Computed values

The (111) face of L12 TiCo3 (10.2 Å film) was studied in PBEsol, where its work function equals 4.96 eV.